When the reaction PH3(g) → PH2* + H* (dissociative adsorption) at the two atoms of one dimer (bare Si and bare Si) on clean silicon (001) 2×1 surface under an equibiaxial in-plane strain of −3.0% (2.22 nm² surface cell) is calculated with r²SCAN+rVV10 (remark: not checked against measurements), the adsorption energy before reaction (negative if bound) is -1.30 eV and the reaction energy (from the separated reactants to the product) is -2.31 eV.

We ran HSE06-D3(BJ)//r²SCAN+rVV10 with a ωB97M-V cluster correction on the etch step (*O)2SiF2 + CHF3(g) → (*O)SiF3 + *OCHF2 (CHF3 breaking the Si-O back bond) on amorphous SiO2 with 4.1 F per nm² (at the Si that starts bonded to F at 1.56, F at 1.58, O at 1.60 and O at 1.61 Å, whose 1.61 Å bond breaks, 1.45 nm² cell) (remark: not checked against measurements; one patch of a glass that a learned potential made; one site of one small amorphous model; the surface is metastable, as it has a lower form) and found that its adsorption energy before reaction (negative if bound) is -0.28 eV and its reaction energy (from the separated reactants to the product) is -0.11 eV.